DFT results

- Ca3Pu2As3 (space group P6_3/mcm): GGA-PBE density ρ 6.67 g cm⁻³, formation energy with respect to competing phases 70 meV atom⁻¹, cohesive energy E_c 3.61 eV/atom, electronic density of states at the Fermi level N(E_F) 1.38 per eV per atom
- Nd2AlO3N (space group I4mm): GGA-PBE density ρ 7.12 g cm⁻³, formation energy with respect to competing phases 72 meV atom⁻¹; vs measured: density = 7.23 g/cm³ (tetragonal, X-ray density from lattice parameters)
- TcO(SO4)·H2O (space group C2): r²SCAN density ρ 3.32 g cm⁻³, cohesive energy E_c 4.39 eV/atom
- YCo2Ge2 (space group I4/mmm): r²SCAN density ρ 7.40 g cm⁻³, formation energy with respect to competing phases -67 meV atom⁻¹, cohesive energy E_c 4.82 eV/atom, electronic density of states at the Fermi level N(E_F) 0.48 per eV per atom